Simulation summary

Crystal & Case & Functional & Remark & Result \\
\hline
H3O⁺-assisted cleavage of the Nb–O bond by HF in water for the NbO(OH)2-ONbO(OH)2 cluster model of Nb2O5 & with 3 extra waters treated explicitly, 1 mol L⁻¹ preassembled etchant, metal first coordinates the incoming group & ωB97M-V/SMD//B3LYP-D4 & this method missed its lab check; the change with temperature is unreliable; the metal has fewer neighbors than in many solids, so may react far more easily than its film; the metal may hold too few waters; ωB97M-V's barriers on metals are below measured ones; forms with a further bridge, which can be much lower, were left out & Gibbs free energy barrier at 80 °C (largest rise from the reactants or any preceding minimum) 32.6 kJ mol⁻¹; log10 of the per-bond transition state theory rate in s⁻¹ at 80 °C with 1 M preformed etchant complex 8.0 \\
the aqueous oxidation of the Ge-Si bond of Ge(SiH3)(OH)2-SiH3 (a cluster model of SiGe) by peracetic acid & 3 further explicit waters, etchant at 1 mol/L, multistep oxidation & ωB97M-V/SMD//B3LYP-D4 & this method missed its lab check; the change with temperature is unreliable; ωB97M-V's barriers for Ge and SiGe are far above those from measured etch rates & Gibbs free energy barrier at 80 °C (largest rise from the reactants or any preceding minimum) 86.0 kJ mol⁻¹; log₁₀(k$_{TST}$/s⁻¹) per bond (80 °C, [etchant] = 1 M) 0.1 \\
the aqueous cleavage of the Si-Si bond of Si(OH)3-SiH3 (a cluster model of silicon) by HF & 4 further explicit waters, etchant at 1 mol/L, associative path & ωB97M-V/SMD//B3LYP-D4 & this method missed its lab check; the change with temperature is unreliable & Gibbs free energy barrier at 80 °C (largest rise from the reactants or any preceding minimum) 76.2 kJ mol⁻¹; log₁₀(k$_{TST}$/s⁻¹) per bond (80 °C, [etchant] = 1 M) 1.6 \\
aqueous cleavage of the Si-O bond of Si(OSi(OH)3)(OH)2-OSi(OH)3 (a cluster model of SiO2) by HF2⁻ & 3 further explicit waters, etchant at 1 mol/L, associative path & ωB97M-V/SMD//B3LYP-D4 & this method missed its lab check; the change with temperature is unreliable & Gibbs free energy barrier at 80 °C (largest rise from the reactants or any preceding minimum) 44.4 kJ mol⁻¹; log₁₀(k$_{TST}$/s⁻¹) per bond (80 °C, [etchant] = 1 M) 6.3 \\
the aqueous cleavage of the Si-Cl bond of SiCl3-Cl by water & 3 further explicit waters, in pure water, associative path & ωB97M-V/SMD//B3LYP-D4 & this method missed its lab check; the change with temperature is unreliable & Gibbs free energy barrier at 80 °C (largest rise from the reactants or any preceding minimum) 54.1 kJ mol⁻¹; log10(k$_{Eyring}$/s⁻¹) per bond at 80 °C in pure water 4.9; Gibbs free energy barrier at 160 °C (largest rise from the reactants or any preceding minimum) 65.6 kJ mol⁻¹; log10(k$_{Eyring}$/s⁻¹) per bond at 160 °C in pure water 5.0 \\
the aqueous cleavage of the Ti-N bond of Ti(OOH)(OH)2-NHTi(OH)3 (a cluster model of titanium nitride in peroxide) by H2O2 (keeping its O-O bond) & 3 further explicit waters, etchant at 1 mol/L, a path on which the metal first binds the new group & ωB97M-V/SMD//B3LYP-D4 & this method missed its lab check; the change with temperature is unreliable; the metal has fewer neighbors than in many solids, so may react far more easily than its film; the metal may hold too few waters; ωB97M-V's barriers on metals are below measured ones; forms with a further bridge, which can be much lower, were left out & Gibbs free energy barrier at 80 °C (largest rise from the reactants or any preceding minimum) 64.7 kJ mol⁻¹; log₁₀(k$_{TST}$/s⁻¹) per bond (80 °C, [etchant] = 1 M) 3.3 \\
the aqueous cleavage of the Si-Si bond of SiH(SiH3)2-SiH3 (a cluster model of silicon) by OH⁻ with N(CH3)4⁺ & 3 further explicit waters, etchant at 1 mol/L, its parts already together, associative path & ωB97M-V/SMD//B3LYP-D4 & this method missed its lab check; the change with temperature is unreliable & Gibbs free energy barrier at 80 °C (largest rise from the reactants or any preceding minimum) 62.2 kJ mol⁻¹; log10 of the per-bond transition state theory rate in s⁻¹ at 80 °C with 1 M preformed etchant complex 3.7 \\
aqueous oxidation of the Si-H bond of SiH-H on an edge of a ten-atom cage cut from silicon and capped with H, as on a (100) face (a cluster model of silicon) by peracetic acid & 3 further explicit waters, etchant at 1 mol/L, multistep oxidation & ωB97M-V/SMD//B3LYP-D4 & this method missed its lab check; the change with temperature is unreliable & Gibbs free energy barrier at 80 °C (largest rise from the reactants or any preceding minimum) 145.4 kJ mol⁻¹; log₁₀(k$_{TST}$/s⁻¹) per bond (80 °C, [etchant] = 1 M) -8.6 \\
HF$_{2}$⁻-induced splitting of the Si–N bond of the water-solvated silicon nitride cluster Si(NHSiH$_{3}$)$_{2}$(NH$_{2}$)-NHSiH$_{3}$ & 3 further explicit waters, etchant at 1 mol/L, associative path & ωB97M-V/SMD//B3LYP-D4 & this method missed its lab check; the change with temperature is unreliable; probably overstates the barrier, as another protonated group would leave first; ωB97M-V's Si-N barriers are far below those from measured etch rates & Gibbs free energy barrier at 80 °C (largest rise from the reactants or any preceding minimum) 81.3 kJ mol⁻¹; log₁₀(k$_{TST}$/s⁻¹) per bond (80 °C, [etchant] = 1 M) 0.8 \\
the aqueous cleavage of the Ge-O bond of Ge(OH)3-OGe(OH)3 (a cluster model of GeO2) by H3PO4 & 3 further explicit waters, etchant at 1 mol/L, associative path & ωB97M-V/SMD//B3LYP-D4 & this method missed its lab check; the change with temperature is unreliable & Gibbs free energy barrier at 80 °C (largest rise from the reactants or any preceding minimum) 53.3 kJ mol⁻¹; log₁₀(k$_{TST}$/s⁻¹) per bond (80 °C, [etchant] = 1 M) 5.0; Gibbs free energy barrier at 160 °C (largest rise from the reactants or any preceding minimum) 74.1 kJ mol⁻¹; log₁₀(k$_{TST}$/s⁻¹) per bond (160 °C, [etchant] = 1 M) 4.0 \\
aqueous cleavage of the In-N bond of [In(OH)3-NH2]⁻ (a cluster model of InN in an alkali) by H2O2 (keeping its O-O bond) & 3 further explicit waters, etchant at 1 mol/L, a path on which the metal first binds the new group & ωB97M-V/SMD//B3LYP-D4 & this method missed its lab check; the change with temperature is unreliable; the metal has fewer neighbors than in many solids, so may react far more easily than its film; the metal may hold too few waters; ωB97M-V's barriers on metals are below measured ones & Gibbs free energy barrier at 80 °C (largest rise from the reactants or any preceding minimum) 35.0 kJ mol⁻¹; log₁₀(k$_{TST}$/s⁻¹) per bond (80 °C, [etchant] = 1 M) 7.7 \\
Si–N bond-breaking reaction between NH$_{3}$ and Si(NH$_{2}$)$_{2}$F-NHSiH$_{3}$ (silicon nitride in the cluster approximation) under aqueous conditions & 3 further explicit waters, etchant at 1 mol/L, associative path & ωB97M-V/SMD//B3LYP-D4 & this method missed its lab check; the change with temperature is unreliable; probably overstates the barrier, as another protonated group would leave first; ωB97M-V's Si-N barriers are far below those from measured etch rates & Gibbs free energy barrier at 80 °C (largest rise from the reactants or any preceding minimum) 92.0 kJ mol⁻¹; log₁₀(k$_{TST}$/s⁻¹) per bond (80 °C, [etchant] = 1 M) -0.7 \\